1. ordered Ba₁.₅Sr₀.₅CuSi₂O₇ (space group Cm, No. 8): AM05+U (remark: doubtful: it includes the strain energy of another functional's geometry) E_mix (ref. Ba₂CuSi₂O₇ and Sr₂CuSi₂O₇, both P4̄21m) 0.020 meV per atom